Calculated properties

| compound | space group | system | functional | remark | result |
|---|---|---|---|---|---|
| rutile GeO$_2$ | P4$_2$/mnm, No. 136 | pair made of a gallium substitutional on germanium and a silicon substitutional on germanium (GaGe–SiGe), charge +1, spin 1, about Cs symmetry, nucleus: O with 2 Ge at 1.98 to 2.01 Å and 1 Ga at 2.10 Å, with the most spin | DD-PBE0 on HSE06 geometries | - | ¹⁷O isotropic hyperfine coupling constant -27.7 MHz; ¹⁷O dipolar hyperfine coupling T (A∥ = a$_{iso}$ + 2T) -64.3 MHz; ¹⁷O NQCC -12.1 MHz; N↑ − N↓ in the atom's Voronoi cell 0.848 electrons |
| α-quartz SiO$_2$ | - | pair made of a hafnium substitutional on silicon and a tin substitutional on silicon (HfSi–SnSi), charge -1, spin 1/2, about C1 symmetry, nucleus: O with 1 Si at 1.59 Å and 1 Sn at 2.06 Å, 2.06 Å from the atom with the most spin | r2SCAN on HSE06 geometries | a lower, rearranged state exists; in a test radical the isotropic part was over 25% off the all-electron value | ¹⁷O isotropic hyperfine coupling constant -102 MHz; ¹⁷O dipolar hyperfine coupling T (A∥ = a$_{iso}$ + 2T) -28.9 MHz |
| monoclinic ZrO2 | P21/c | F on O's site next to Nb on Zr's site, charge +1, spin 1/2, on the O site with 3 Zr at a mean 2.09 Å, about C1 symmetry, nucleus: O with 1 Nb at 2.14 Å and 3 Zr at 2.16 to 2.28 Å, 2.14 Å from the atom with the most spin | hybrid DFT (HSE06) | - | ¹⁷O isotropic hyperfine coupling constant 0.00 MHz; ¹⁷O dipolar hyperfine coupling T (A∥ = a$_{iso}$ + 2T) -4.37 MHz; ¹⁷O NQCC -0.96 MHz; EFG asymmetry parameter η 0.24; N↑ − N↓ in the atom's Voronoi cell 0.032 electrons; local p-channel spin population (PAW-sphere projection) 0.009 electrons |
| c-In$_2$O$_3$ | - | pair made of a gallium substitutional on indium and the oxygen self-interstitial (Ga$_{\mathrm{In}}$–O$_{\mathrm{i}}$), charge +1, spin 1/2, on the In site with 6 O at a mean 2.19 Å, about C1 symmetry, nucleus: O with 1 O at 1.32 Å, 1 Ga at 2.01 Å and 1 In at 2.43 Å, part of the defect and with the most spin | DD-PBE0 on HSE06 geometries | - | ¹⁷O isotropic hyperfine coupling constant -47.2 MHz; ¹⁷O dipolar hyperfine coupling T (A∥ = a$_{iso}$ + 2T) -99.1 MHz; ¹⁷O NQCC 14.4 MHz; N↑ − N↓ in the atom's Voronoi cell 0.559 electrons |
| zircon (ZrSiO$_4$) | - | pair made of a fluorine substitutional on oxygen and a nitrogen substitutional on oxygen (FO–NO), charge -1, spin 1/2, about Cs symmetry, nucleus: O with 1 Si at 1.63 Å and 2 Zr at 2.18 to 2.32 Å, 2.32 Å from the atom with the most spin | DD-PBE0 on HSE06 geometries | this charge is never the stable one | ¹⁷O isotropic hyperfine coupling constant 1.46 MHz; ¹⁷O dipolar hyperfine coupling T (A∥ = a$_{iso}$ + 2T) -0.78 MHz; ¹⁷O NQCC -3.34 MHz; N↑ − N↓ in the atom's Voronoi cell 0.011 electrons |
| sapphire (Al$_2$O$_3$) | - | pair made of a carbon substitutional on aluminum and a calcium substitutional on aluminum (CAl–CaAl), charge -1, spin 1/2, about C1 symmetry, nucleus: O with 3 Al at 1.78 to 1.85 Å, 2.48 Å from the atom with the most spin | hybrid DFT (HSE06) | - | ¹⁷O isotropic hyperfine coupling constant -15.8 MHz; ¹⁷O dipolar hyperfine coupling T (A∥ = a$_{iso}$ + 2T) -4.70 MHz; ¹⁷O NQCC 3.81 MHz; EFG asymmetry parameter η 0.49; N↑ − N↓ in the atom's Voronoi cell 0.028 electrons; s-orbital spin population in the atom's PAW sphere 0.002 electrons |
| HfZrO$_4$ | Pc, No. 7 | pair made of a gallium substitutional on hafnium and a silicon substitutional on hafnium (GaHf–SiHf), polar orthorhombic phase, Hf and Zr in alternate (001) planes, charge 0, spin 1/2, about C1 symmetry, nucleus: O with 1 Si at 1.74 Å and 1 Zr at 2.39 Å, with the most spin | PBEsol on HSE06 geometries | a lower, rearranged state exists | ¹⁷O isotropic hyperfine coupling constant -28.9 MHz; ¹⁷O dipolar hyperfine coupling T (A∥ = a$_{iso}$ + 2T) -92.9 MHz; ¹⁷O NQCC -8.44 MHz; N↑ − N↓ in the atom's Voronoi cell 0.600 electrons |
| HfSiO$_4$ | I4$_1$/amd, No. 141 | pair made of a fluorine substitutional on oxygen and a hydrogen interstitial defect (F$_{\mathrm{O}}$–H$_{\mathrm{i}}$), charge -1, spin 1/2, about C1 symmetry, nucleus: O with 1 Si at 1.65 Å and 2 Hf at 2.16 to 2.22 Å, 4.43 Å from the atom with the most spin | hybrid DFT (HSE06) | this charge is never the stable one | ¹⁷O isotropic hyperfine coupling constant -9.32 MHz; ¹⁷O dipolar hyperfine coupling T (A∥ = a$_{iso}$ + 2T) -0.36 MHz; N↑ − N↓ in the atom's Voronoi cell 0.002 electrons; s-orbital spin population in the atom's PAW sphere 0.001 electrons |
| monoclinic HfO2 | P21/c | Sc on Hf's site next to Sc on Hf's site, charge -1, spin 1/2, about C1 symmetry, nucleus: O with 2 Hf at 2.03 to 2.11 Å and 1 Sc at 2.06 Å, 2.81 Å from the atom with the most spin | hybrid DFT (HSE06) | this charge is never the stable one | ¹⁷O isotropic hyperfine coupling constant -7.00 MHz; ¹⁷O dipolar hyperfine coupling T (A∥ = a$_{iso}$ + 2T) -6.52 MHz; ¹⁷O NQCC -0.83 MHz; EFG asymmetry parameter η 0.75; N↑ − N↓ in the atom's Voronoi cell 0.037 electrons; s-orbital spin population in the atom's PAW sphere 0.001 electrons |
| ZnO | - | rhenium substitutional on zinc (ReZn), charge +3, spin 1, about C3v symmetry, nucleus: O with 1 Re at 1.86 Å and 3 Zn at 2.12 to 2.23 Å, 1.86 Å from the atom with the most spin, mean of 3 alike | DD-PBE0 on HSE06 geometries | - | ¹⁷O isotropic hyperfine coupling constant -2.67 MHz; ¹⁷O dipolar hyperfine coupling T (A∥ = a$_{iso}$ + 2T) -8.06 MHz; ¹⁷O NQCC 4.06 MHz; N↑ − N↓ in the atom's Voronoi cell 0.090 electrons |
| anatase TiO$_2$ | - | pair made of an aluminum substitutional on titanium and a fluorine substitutional on oxygen (AlTi–FO), charge +1, spin 1/2, about C1 symmetry, nucleus: O with 3 Ti at 1.92 to 1.99 Å, 2.73 Å from the atom with the most spin | r2SCAN on HSE06 geometries | a lower, rearranged state exists; in a test radical the isotropic part was over 25% off the all-electron value | ¹⁷O isotropic hyperfine coupling constant -10.6 MHz; ¹⁷O dipolar hyperfine coupling T (A∥ = a$_{iso}$ + 2T) -7.80 MHz |
| cubic Y$_2$O$_3$ | - | pair made of a calcium substitutional on yttrium and a nitrogen substitutional on oxygen (CaY–NO), charge +2, spin 1, on the Y site with 6 O at a mean 2.28 Å, about C1 symmetry, nucleus: O with 4 Y at 2.28 to 2.31 Å, 2.89 Å from the atom with the most spin | hybrid DFT (HSE06) | - | ¹⁷O isotropic hyperfine coupling constant -2.60 MHz; ¹⁷O dipolar hyperfine coupling T (A∥ = a$_{iso}$ + 2T) -2.27 MHz; ¹⁷O NQCC 0.93 MHz; EFG asymmetry parameter η 0.80; N↑ − N↓ in the atom's Voronoi cell 0.024 electrons; s-orbital spin population in the atom's PAW sphere 0.001 electrons |
| MgO | Fm-3m | Cd on Mg's site, charge +1, spin 1/2, about D2h symmetry, nucleus: O with 5 Mg at 2.12 to 2.16 Å and 1 Cd at 2.14 Å, with the most spin, mean of 2 alike | hybrid DFT (HSE06) | - | ¹⁷O isotropic hyperfine coupling constant -27.7 MHz; ¹⁷O dipolar hyperfine coupling T (A∥ = a$_{iso}$ + 2T) -37.2 MHz; ¹⁷O NQCC -5.81 MHz; EFG asymmetry parameter η 0.00; N↑ − N↓ in the atom's Voronoi cell 0.224 electrons; s-orbital spin population in the atom's PAW sphere 0.005 electrons |
| beta-Ga2O3 | C2/m | Au on Ga's site, charge -1, spin 1/2, on the Ga site with 6 O at a mean 2.00 Å, about C1 symmetry, nucleus: O with 3 Ga at 1.85 to 2.05 Å and 1 Au at 2.25 Å, 2.25 Å from the atom with the most spin | PBEsol on HSE06 geometries | - | ¹⁷O isotropic hyperfine coupling constant -62.1 MHz; ¹⁷O dipolar hyperfine coupling T (A∥ = a$_{iso}$ + 2T) -15.7 MHz; ¹⁷O NQCC -2.45 MHz; N↑ − N↓ in the atom's Voronoi cell 0.101 electrons |
| AlN | - | pair made of an oxygen substitutional on nitrogen and an yttrium substitutional on aluminum (ON–YAl), charge 0, spin 1/2, about C1 symmetry, nucleus: O with 3 Al at 1.83 to 2.01 Å and 1 Y at 2.22 Å, part of the defect, 2.01 Å from the atom with the most spin | DD-PBE0 on HSE06 geometries | this charge is never the stable one | ¹⁷O isotropic hyperfine coupling constant -91.0 MHz; ¹⁷O dipolar hyperfine coupling T (A∥ = a$_{iso}$ + 2T) -8.02 MHz; ¹⁷O NQCC 2.64 MHz; N↑ − N↓ in the atom's Voronoi cell 0.080 electrons |
| rutile SnO$_2$ | P4$_2$/mnm, No. 136 | pair made of a nitrogen substitutional on oxygen and a nitrogen substitutional on oxygen (NO–NO), charge +1, spin 1/2, about C1 symmetry, nucleus: O with 3 Sn at 2.04 to 2.10 Å, 2.68 Å from the atom with the most spin | PBEsol on HSE06 geometries | this charge is never the stable one | ¹⁷O isotropic hyperfine coupling constant 2.76 MHz; ¹⁷O dipolar hyperfine coupling T (A∥ = a$_{iso}$ + 2T) -8.60 MHz; ¹⁷O NQCC 6.23 MHz; N↑ − N↓ in the atom's Voronoi cell 0.050 electrons |
| Si$_2$N$_2$O | Cmc2$_1$, No. 36 | pair made of a nitrogen-on-oxygen antisite defect and a nitrogen-on-oxygen antisite defect (NO–NO), charge +1, spin 1/2, about Cs symmetry, nucleus: O with 2 Si at 1.62 Å, 4.01 Å from the atom with the most spin | r2SCAN on HSE06 geometries | in a test radical the isotropic part was over 25% off the all-electron value | ¹⁷O isotropic hyperfine coupling constant -0.93 MHz; ¹⁷O dipolar hyperfine coupling T (A∥ = a$_{iso}$ + 2T) -0.75 MHz |
| antiferrodistortive SrTiO$_3$ | - | ruthenium substitutional on titanium (RuTi), charge -1, spin 1/2, about C4h symmetry, nucleus: O with 1 Ti at 1.89 Å, 1 Ru at 2.00 Å and 3 Sr at 2.68 to 2.85 Å, 2.0 Å from the atom with the most spin, mean of 4 alike | hybrid DFT (HSE06) | some of the distortion may be the host's own | ¹⁷O isotropic hyperfine coupling constant -0.77 MHz; ¹⁷O dipolar hyperfine coupling T (A∥ = a$_{iso}$ + 2T) -6.90 MHz; ¹⁷O NQCC -3.12 MHz; EFG asymmetry parameter η 0.27; N↑ − N↓ in the atom's Voronoi cell 0.048 electrons; local p-channel spin population (PAW-sphere projection) 0.029 electrons |